1. α-germanium monotelluride, start: r²SCAN: derived from G0W0 from r²SCAN theoretical mismatch between the G0W0 gap and 0.95 eV 0.15 eV
2. AlGaSb2 (P3m1, No. 156), start: r²SCAN: derived from G0W0 from r²SCAN theoretical mismatch between the G0W0 gap and 0.95 eV 0.06 eV